DFT results

According to r2SCAN, Zn₃MgS₄ [No. 215] has a rigidity modulus of 30 GPa and a Young's modulus (Y) of 80 GPa.
At the r2SCAN+rVV10 level, CuK₆Si₂O₈ [No. 2] shows a rigidity modulus of 22 GPa and a Young's modulus (Y) of 56 GPa.
According to r2SCAN, YFe2Si2 [I4/mmm] has a rigidity modulus of 73 GPa and a Young's modulus (Y) of 184 GPa.
At the r2SCAN level, Mo₂Gd₂O₇ [No. 227] shows a rigidity modulus of 86 GPa and a Young's modulus (Y) of 225 GPa.
According to r2SCAN+rVV10, GeSi₇ [No. 215] has a rigidity modulus of 67 GPa and a Young's modulus (Y) of 163 GPa.
According to r2SCAN+rVV10, CdZnMnTe3 [Imm2] has a rigidity modulus of 16 GPa and a Young's modulus (Y) of 42 GPa.
According to r2SCAN, Co₃C (tricobalt carbide) [No. 62] has a rigidity modulus of 72 GPa and a Young's modulus (Y) of 198 GPa.
At the r2SCAN level, zinc-blende GeSi [No. 216] shows a rigidity modulus of 64 GPa and a Young's modulus (Y) of 153 GPa.
At the r2SCAN level, CaNiGa2 [Cmcm] shows a rigidity modulus of 40 GPa and a Young's modulus (Y) of 100 GPa.
At the r2SCAN level, BeSiAsP [No. 24] shows a rigidity modulus of 70 GPa and a Young's modulus (Y) of 167 GPa.
According to r2SCAN+U, VMg₂O₃ [No. 71] has a rigidity modulus of 126 GPa and a Young's modulus (Y) of 305 GPa.
According to r2SCAN+rVV10, BaLi₂P₂ [No. 139] has a rigidity modulus of 44 GPa and a Young's modulus (Y) of 102 GPa.